Computed values

Within r2SCAN, orthorhombic Zn₂PN₃ (space group No. 36) is found to have a formation energy of -0.55 eV/atom.